Sr2Sc2(B2O5)(BO3)2 (space group P-1, No. 2), Mg-on-Sc substitution by r²SCAN with HSE06 band edges (remark: further charges may be stable) → number of unpaired electrons in the 0 charge state 1, number of unpaired electrons in the -1 charge state 0.00
KAu(IO3)4 (space group C2, No. 5), interstitial H atom by r²SCAN with HSE06 band edges (remark: further charges may be stable) → number of unpaired electrons in the +1 charge state 0.00, number of unpaired electrons in the 0 charge state 1
BaLa2ZnS5 (space group I4/mcm), N on S's site, site 16l at 0.15 0.65 0.36 by r²SCAN with HSE06 band edges → number of unpaired electrons in the +2 charge state 1, number of unpaired electrons in the +1 charge state 0.00, number of unpaired electrons in the -1 charge state 0.00
potassium hexahydroxoplumbate(IV) (space group R-3, No. 148), native H interstitial by r²SCAN with HSE06 band edges → number of unpaired electrons in the +1 charge state 0.00, number of unpaired electrons in the 0 charge state 1, number of unpaired electrons in the -1 charge state 0.00
Li2TaNbO6 (space group R3, No. 146), N-on-O substitution, site 9b at 0.05 0.7 0.28 by r²SCAN with HSE06 band edges → number of unpaired electrons in the +3 charge state 0.00, number of unpaired electrons in the +2 charge state 1, number of unpaired electrons in the +1 charge state 0.00, number of unpaired electrons in the -1 charge state 0.00
lanthanum zirconate (space group C2/m, No. 12), native Zr interstitial by r²SCAN with HSE06 band edges (remark: further charges may be stable) → number of unpaired electrons in the +4 charge state 0.00, number of unpaired electrons in the +3 charge state 1, number of unpaired electrons in the +2 charge state 0.00, number of unpaired electrons in the +1 charge state 1, number of unpaired electrons in the 0 charge state 0.00, number of unpaired electrons in the -1 charge state 1
Bi4V2O11 (space group P-1), interstitial O by r²SCAN with HSE06 band edges (remark: further charges may be stable) → number of unpaired electrons in the +2 charge state 0.00, number of unpaired electrons in the +1 charge state 1, number of unpaired electrons in the -2 charge state 0.00
Ba2ZnSb2 (space group Ibam, No. 72), vanadium-on-Zn substitution by r²SCAN+rVV10 with HSE06 band edges → number of unpaired electrons in the +1 charge state 2, number of unpaired electrons in the 0 charge state 3
Zn4SeS3 (space group P-43m, No. 215), S antisite on the Zn site by r²SCAN with HSE06 band edges → number of unpaired electrons in the +2 charge state 0.00, number of unpaired electrons in the +1 charge state 1, number of unpaired electrons in the 0 charge state 0.00, number of unpaired electrons in the -1 charge state 1, number of unpaired electrons in the -2 charge state 0.00
Ag2ZnIn2S5 (space group Cm, No. 8), Yb-on-Ag substitution, site 2a at 0 0 0 by r²SCAN with HSE06 band edges (remark: further charges may be stable) → number of unpaired electrons in the +2 charge state 1, number of unpaired electrons in the +1 charge state 0.00
beta-Ca2SiO4 (space group P21/c), O vacancy, site 4e at 0.15 0.17 0.14 by r²SCAN with HSE06 band edges → number of unpaired electrons in the +2 charge state 0.00, number of unpaired electrons in the 0 charge state 0.00, number of unpaired electrons in the -1 charge state 1
Mg3ZnO4 (space group Cmmm, No. 65), N-on-O substitution, site 4h at 0.25 0 0.5 by r²SCAN with HSE06 band edges → number of unpaired electrons in the +1 charge state 2, number of unpaired electrons in the 0 charge state 1, number of unpaired electrons in the -1 charge state 0.00
CaAgSbTe3 (space group P21/m), Ca on Ag's site by r²SCAN+rVV10 with HSE06 band edges (remark: further charges may be stable) → number of unpaired electrons in the +1 charge state 0.00, number of unpaired electrons in the 0 charge state 1
strontium yttrium oxide (space group Cmcm, No. 63), native Y interstitial by r²SCAN with HSE06 band edges (remark: further charges may be stable) → number of unpaired electrons in the +3 charge state 0.00, number of unpaired electrons in the +2 charge state 1
cesium nitrite (space group P3_121, No. 152), Cs monovacancy by r²SCAN with HSE06 band edges (remark: further charges may be stable) → number of unpaired electrons in the 0 charge state 1, number of unpaired electrons in the -1 charge state 0.00
columbite magnesium niobate, Li-on-Mg substitution by r²SCAN with HSE06 band edges → number of unpaired electrons in the 0 charge state 1, number of unpaired electrons in the -1 charge state 0.00